Simulation summary

PBEsol on HSE06 geometries run on 3C-GaP, gallium self-interstitial, charge 0, spin 1/2, about Cs symmetry, nucleus: P with 4 Ga at 2.36 to 2.38 Å, 3.45 Å from the atom with the most spin, mean of 2 alike (remark: this charge is never the stable one; the state is in doubt; the isotropic part lacks core polarization; in a test radical the isotropic part was over 25% off the all-electron value) finished: isotropic ³¹P hyperfine coupling a = 54.3 MHz, axial ³¹P hyperfine coupling b (A∥ = a + 2b) = 2.83 MHz